compound  space group  case  method  remark  result
m-HfO2  -  defect pair of Ba substituting for Hf and Nb substituting for Hf (Ba(Hf)–Nb(Hf)), charge -2, spin 1/2, about C1 symmetry, nucleus: O with 1 Hf at 1.99 Å, 1 Nb at 1.99 Å and 1 Ba at 2.55 Å, 1.99 Å from the atom with the most spin  r2SCAN on HSE06 geometries  in a test radical the isotropic part was over 25% off the all-electron value  Fermi contact hyperfine coupling a_iso of ¹⁷O -0.47 MHz; anisotropic ¹⁷O hyperfine coupling constant b (A∥ = a + 2b) -5.02 MHz
α-Al2O3  R-3c  defect pair of Ga substituting for Al and Hf substituting for Al (Ga(Al)–Hf(Al)), charge 0, spin 1/2, about C3 symmetry, nucleus: O with 3 Al at 1.85 to 2.00 Å and 1 Ga at 1.87 Å, 1.87 Å from the atom with the most spin, mean of 3 alike  HSE  this charge is never the stable one  Fermi contact hyperfine coupling a_iso of ¹⁷O -35.0 MHz; anisotropic ¹⁷O hyperfine coupling constant b (A∥ = a + 2b) -4.57 MHz; ¹⁷O quadrupolar coupling constant CQ 2.63 MHz; quadrupolar asymmetry parameter ηQ 0.68; net unpaired spin inside the atomic Voronoi polyhedron 0.027 electrons; net s-electron spin within the atom's projector augmented-wave sphere 0.004 electrons